At the r2SCAN level, an O atom (bonded to 1 In and 2 Ga; 3.68 Å from the defect) at an O vacancy (charge +2; the missing O was bonded to 3 In; nearest metals In at 2.3 Å, In at 2.4 Å, In at 2.7 Å, Ga at 3.0 Å and Zn at 3.1 Å) in a-In–Ga–Zn–O with cation ratio In:Ga:Zn = 4:2:3 (remark: not checked against measurements; a learned potential made the glass; includes a lasting rearrangement of the glass; without the cell's charged background, about 0.2 eV higher per unit of positive charge; with the core hole its sign may differ) shows an initial-state chemical shift of the O 1s binding energy from its mean in the defect-free film of 0.08 eV and a defect-induced initial-state shift in the O 1s binding energy of the same atom of -0.14 eV.
At the RPBE + harmonic transition-state theory on rescaled rev-vdW-DF2 geometries and vibrations level, C diffusion from a deeper to a shallower site at Al/Rh-terminated RhAl(110) (1.3 C atoms/nm², from its most stable site up to 2.15 Å deep to that on the surface) (remark: not checked against measurements; a lower route may have been missed) shows a log₁₀[k(200 °C)/s⁻¹] of 10.7, a log₁₀[k(300 °C)/s⁻¹] of 11.1 and a log₁₀[k(400 °C)/s⁻¹] of 11.4.
According to ωB97M-V without VV10//ωB97X-D3(BJ), gaseous Pt(OH)2 (name: dihydroxoplatinum) (remark: a ground state's spin is unsure) has an electric dipole moment of 0.00 D.
According to rev-vdW-DF2, the band of the symmetric N-H stretch of NH2 bonded to Al and Hf (one mode per cell) at the reacting site after the step N-H* + HfCl4 → N-HfCl3* + HCl on AlN(10-10), with one NH2 on each top Al and one H on each top N (0.9 nm² cell) (remark: not checked against measurements; the product may have lower forms) has an IR intensity per cell with the field normal to the surface of 2.4 km/mol.